Calculated properties

We ran r2SCAN+rVV10 on a surface Al atom (bonded to 9 Al, and to Co of the adsorbate; 0.1 Å above the adsorbate-free surface's top heavy atom) beside the adsorbed product of the step Co(C5H5)(CO)* → Co(C5H5)* + CO* (earlier: CoCp(CO)2 dissociates at its bond to CO) on clean Al(111) (at a coverage of 0.91/nm²) (remark: the product may have lower forms) and found that its shortest Al–Al bond length is 2.83 Å, its largest bonded Al–Al distance is 2.93 Å and its r(Al_surf–Co_ads) is 2.44 Å.
We ran hybrid DFT (HSE06) on Al on the Si site paired with As on the Si site in 4H-SiC (charge-state-specific ground-state geometry) (remark: not checked against measurements) and found that its relaxation volume of the defect with charge 0 is 5.4 Å3, its rate of change of formation energy with (001) in-plane biaxial tensile strain at charge 0 is -141 meV/%, its strain sensitivity of the defect formation energy under [100] uniaxial tensile stress, signed minimum over orientations (q = 0) is -57 meV/% and its highest slope of formation energy vs. tensile strain among defect orientations, uniaxial stress along [100], charge 0 is -55 meV/%.
We ran LDA + Landauer transport on Mn on the Ni site at the (101) twin boundary in MnP-type NiSi (1.98 solutes per nm² of boundary) (remark: the same calculation in r2SCAN missed its lab check on pure metals' clean boundaries; a lower structure may exist; the solute hardly binds there; the solute's site lies off the boundary plane; the functionals differ widely on the added resistance; what a magnetic solute adds depends strongly on the functional; may not be converged) and found that its change in specific resistance relative to the clean grain boundary is 0.28 fΩ m², its ASR (area-specific resistance) is 1.86 fΩ m², its average reflection probability R is 54.2 % and its ballistic Landauer conductance per unit area is 0.2909 ×10¹⁵ S/m².
When NaCl [Fm-3m, No. 225] (sheared along [1-10] on (110), cell otherwise free to relax) is calculated with DFT-PBEsol (remark: past the first instability in r2SCAN), the Cauchy shear stress at 17.5% shear strain is 2.58 GPa, the Cauchy shear stress at 18.4% shear strain is 2.62 GPa, the Cauchy shear stress at 19.2% shear strain is 2.64 GPa, the Cauchy shear stress at 20.1% shear strain is 2.66 GPa, the Cauchy shear stress at 21% shear strain is 2.68 GPa and the Cauchy shear stress at 24.5% shear strain is 2.65 GPa.
When a Zn atom (bonded to 4 O; 3.91 Å from the defect) at an O vacancy (charge 0; the missing O was bonded to 3 In and 1 Zn; nearest metals In at 2.0 Å, In at 2.1 Å, Zn at 2.5 Å, In at 2.7 Å and Zn at 2.9 Å) in amorphous In-Ga-Zn oxide (In:Ga:Zn = 3:1:1) is calculated with LAK on r2SCAN geometries (remark: such values missed their lab check; a learned potential made the glass; it may ionize in a larger cell), the electric quadrupole interaction constant C_Q(⁶⁷Zn) is 15.7 MHz.
When a short-circuited Ir(111)/Hf0.5Zr0.5O2(111)/Ir(111) capacitor with the film in the ferroelectric Pca2_1 phase (6 cation planes thick, ordered alloy, fcc Ir strained to fit the film, abrupt single-domain model, polarization counted from cubic fluorite, with 1/2 O added and 1/2 H added for each outermost cation at its top interface, polarized toward the top interface) is calculated with RPBE on r2SCAN+rVV10 geometries (remark: the same calculation in HSE06 missed its lab check), the electron barrier height for polarization directed away from the interface is 2.00 eV, the n-type Schottky barrier with polarisation pointing towards the interface is 2.62 eV, the Φ_p (P pointing away from the interface) is 2.14 eV and the hole barrier height for polarization directed toward the interface is 1.52 eV.
We ran rev-vdW-DF2//r2SCAN+rVV10 on a neutral C atom on As's site in clean GaAs(110) under +3.0% biaxial strain (1.44 nm² simulation cell) (remark: r2SCAN+rVV10 missed its lab check) and found that its E_seg (layer 6 → top layer), negative if favorable is 0.22 eV, its segregation energy from the sixth atomic layer to the second atomic layer, negative if favourable is -0.15 eV, its subsurface segregation energy from layer 6 to layer 3, negative if favored is 0.05 eV and its segregation energy from layer 6 to layer 4, negative if favorable is -0.04 eV.
We ran ωB97M-V/SMD//B3LYP-D4 on aqueous H3PO4 attack breaking the Si-O bond of Si(C6H5)(OH)2-OSiH3 (cluster model of a low-k dielectric film or a silane monolayer) (3 extra explicit H2O, [etchant] = 1 M, associative pathway) (remark: this method missed its lab check) and found that its free energy of activation ΔG_act (25 °C, max. rise from reactants or any prior minimum) is 65.9 kJ/mol, its log10(k_Eyring/s⁻¹) per bond at 25 °C with 1 mol/L etchant is 1.2 and its log_10 of the per-bond second-order Eyring rate constant (M⁻¹ s⁻¹) at 25 °C in the dilute limit is 1.2.
We ran DFT (r2SCAN) on polar orthorhombic (Pca21) Hf0.5Zr0.5O2 with Ba on 3.12% of the cation sites and compensating vacancies on 1.56% of the O sites (clamped to the polar phase's (001) plane at 0% biaxial strain, in its own lowest orientation, one quasi-random Zr16Hf15BaO63 cell) (remark: not checked against measurements) and found that its energy above the polar Pca2_1 film is 0.0 meV per formula unit.
We ran hybrid DFT (HSE06) on Al on the Hf site paired with Ta on the Hf site in monoclinic HfO2 [P2_1/c, No. 14] (charge-state-specific ground-state geometry) (remark: its two charges lie on unlike sites or axes; not checked against measurements) and found that its (0/1−) charge transition level above the VBM is 4.86 eV, its pressure coefficient of the (0/-1) transition level relative to the valence band maximum is 15 meV/GPa and its pressure coefficient of E_C − ε(0/-1) is -14 meV/GPa.
When the Cd-Te bond-breaking step in wet etching of CdTe (modeled by the Cd(OH)(H2O)2-TeH cluster) by liquid water (model with 3 extra explicit waters, bond hydrolysis in pure water) is calculated with PBE0-D3(BJ)/SMD//B3LYP-D4 (remark: this method missed its lab check; the change with temperature is unreliable; the metal has fewer neighbors than in many solids, so may react far more easily than its film; the metal may hold too few waters; ωB97M-V's barriers on metals are below measured ones), the decadic logarithm of the Eyring–Polanyi rate per bond in s⁻¹ at 80 °C in neat water is 3.0 and the decadic logarithm of the Eyring–Polanyi rate per bond in s⁻¹ at 160 °C in neat water is 3.1.
We ran LAK with a full core hole on r2SCAN geometries on an O atom (neighbours In at 2.09 Å (which has 5 O), In at 2.10 Å (5 O), In at 2.15 Å (5 O)) in amorphous oxide with a metal composition of In:Ga:Zn = 3:1:2 (pristine, quenched model 6, 1 eV broadening, energies calibrated against the measured ZnO peak) (remark: such values missed their lab check; a learned potential made the glass) and found that its O K-edge onset energy (σ = 0.25 Mb) is 531.16 eV, its center of mass of the O K-edge XAS spectrum between 528 and 548 eV is 538.05 eV, its energy of the 1st of 5 peaks in the oxygen K-edge X-ray absorption spectrum is 532.6 eV, its E_peak (O K-edge XAS, 2nd of 5 peaks) is 535.4 eV, its photon energy at the 3rd of 5 O K-edge absorption maxima is 538.4 eV and its position of the 4th of 5 absorption peaks at the O K edge is 542.2 eV.
We ran LAK with a full core hole on r2SCAN geometries on an O atom (neighbours Ga at 1.93 Å (which has 6 O), Ga at 1.98 Å (5 O), In at 2.24 Å (6 O), In at 2.27 Å (6 O)) in amorphous In-Ga-O with In:Ga = 3:1 (pristine, quenched model 8, 1 eV broadening, energies calibrated against the measured ZnO peak) (remark: not checked against measurements; a learned potential made the glass) and found that its O K-edge XANES peak height (absolute cross section, peak 1 of 3) is 1.08 Mb, its O K-edge absorption cross section at the 2nd of 3 peaks is 0.76 Mb and its O K-edge XANES intensity at the top of peak 3 of 3 (as a cross section) is 0.80 Mb.
When Co on the La site in hexagonal La2O3 [P-3m1, No. 164] (charge +3, spin 5/2, about Cs symmetry, nucleus: La with 7 O at 2.32 to 2.75 Å, 3.4 Å from the atom with the most spin, mean of 2 alike) is calculated with hybrid DFT (HSE06) (remark: hardly checked against measurements for such a metal; a lower, rearranged state exists; the isotropic part lacks core polarization), the eigenvalue of the ¹³⁹La hyperfine interaction tensor with the smallest absolute value is 4.98 MHz, the ¹³⁹La A-tensor principal component (intermediate in magnitude) is 5.42 MHz and the largest-magnitude principal value of the HFC tensor A(¹³⁹La) is 10.6 MHz.
When Ta(NH2)3I2 + NH3 → Ta(NH2)4I + HI (gas-phase protonolysis) is calculated with ωB97M-V//ωB97X-D3(BJ) (remark: this method missed its lab check on transition metals' reaction enthalpies), the heat of reaction ΔH at 298 K is 44.6 kJ/mol, the Gibbs free energy of reaction at 100 °C and 1 bar is 44.3 kJ/mol, the Gibbs free energy of reaction at 200 °C and 1 bar is 43.7 kJ/mol, the Gibbs free energy of reaction at 300 °C and 1 bar is 42.8 kJ/mol and the Gibbs free energy of reaction at 400 °C and 1 bar is 41.7 kJ/mol.
We ran r2SCAN+rVV10//rev-vdW-DF2 on the elementary step IrO(CH2CHCH2)* + * → IrO* + CH2CHCH2* on Ir(100) (remark: the same calculation in rev-vdW-DF2 missed its lab check; DFT didn't follow the whole path) and found that its transition-state energy relative to the adsorbed reactant is 0.87 eV.
We ran DFT-PBEsol on wurtzite-type ZnO with sodium substituted on 16.7% and boron on 16.7% of the cation sites (no applied stress, one SQS realization with cell contents Zn32Na8B8O48) (remark: the same calculation in HSE06 missed its lab check) and found that its computed E_g (counting any defect levels) is 0.8 eV.
We ran DD-PBE0 on HSE06 geometries on Be on the Ga site paired with F on the O site in beta-Ga2O3 [C2/m, No. 12] (charge +1, spin 1/2, on the Ga site with 4 O at a mean 1.84 Å and the O site with 3 Ga at a mean 1.91 Å, about C1 symmetry, nucleus: Ga with 4 O at 1.81 to 1.93 Å, 1.93 Å from the atom with the most spin) (remark: the isotropic part lacks core polarization) and found that its isotropic hf interaction constant a of ⁶⁹Ga is -67.6 MHz and its anisotropic part (A∥ − a_iso)/2 of the ⁶⁹Ga hyperfine interaction is -1.26 MHz.
We ran DFT (r2SCAN) on Zn on the Ga site in CuAu-type In0.5Ga0.5As (ordered alloy, lowest-energy configuration for each charge state) (remark: not checked against measurements) and found that its relaxation volume for q = -1, E_F at the VBM is -1.6 Å3, its trace of the relaxation volume tensor for q = -1, E_F at the CBM is -17.0 Å3, its gradient of formation energy against tensile biaxial strain, (001) plane, charge -1, p-type limit (E_F at VBM) is 34 meV/% and its uniaxial-stress strain coefficient of the formation energy along [100], indexed in the tetragonal cell, tensile strain positive, q = -1, Fermi energy at the valence-band edge is 17 meV/%.
When an F atom (in BF2; bonded to B) of reacted BF3 (split into BF2 (on Al and N) and F (on Al)) on clean AlN(10-10) (at a coverage of 1.08/nm²) is calculated with PBEsol ΔSCF on r2SCAN+rVV10 geometries (remark: its lab check passed, but had no case like this; other products may be lower), the BE(F 1s) relative to E_vac of the surface prior to adsorption (single-line experimental calibration) is 692.52 eV.
We ran DD-r2SCAN on Sb on Si's site in Si2N2O [Cmc21] (net spin 1 μB at charge -2 and 0 μB at charge -3, in a metastable form at charge -2) (remark: one charge is never the lowest (negative U); the same atoms are lower as another defect; such values missed their lab check) and found that its spectral width of the emission at T = 0 K (h⁺ capture, initial q = -3) is 0.57 eV.
We ran ωB97M-V/SMD//B3LYP-D4 on HF2⁻-mediated Si–O bond scission in the SiO2 model cluster Si(OH)2F-OSiH3 in water (6 extra explicit H2O, [etchant] = 1 M, associative pathway) (remark: this method missed its lab check) and found that its ΔE_el(separated reactants → reactant complex) is -44.1 kJ/mol, its electronic energy of TS1 (Si–F bond formation) relative to the isolated reactants is -31.4 kJ/mol, its ΔE_el (separated reactants → INT1 adduct) is -60.0 kJ/mol, its relative electronic energy of TS2 (H transfer, separated reactants as zero) is -35.5 kJ/mol, its ΔE_elec of INT2 (adduct) vs. separated reactants is -45.5 kJ/mol and its electronic energy change from the separated reactants to transition state 3 (Si-O bond dissociation) is -41.4 kJ/mol.
When Pt on Al's site in AlSb [F-43m] is calculated with DD-RSH-CAM, the shortest Pt–Sb bond length, q = +1 is 2.58 Å, the distance of the Pt atom from the lattice site, charge +1 is 0.20 Å, the shortest Pt–Sb bond length, q = 0 is 2.59 Å, the distance of the Pt atom from the lattice site, charge 0 is 0.16 Å, the shortest Pt–Sb bond length, q = -1 is 2.58 Å and the distance of the Pt atom from the lattice site, charge -1 is 0.06 Å.
We ran rev-vdW-DF2 on the band of the Si-O stretch of O bonded to Hf and Si (mixed with the Hf-O stretch of O bonded to Hf and Si; one mode per cell) at the reacting site before the step O-Hf(C5H5)(NMe2)2* → O-HfH(C5H5)(NMe2)* + MeN=CH2 (earlier: HfCp(NMe2)3 binds at O-H and loses NMe2 as HNMe2) on low-cristobalite SiO2(101) (single-silanol coverage: 4.9 nm⁻²) (slab model with a cell area of 1.6 nm²) (remark: not checked against measurements) and found that its IR band intensity per simulation cell (electric field along the surface normal) is 310 km/mol.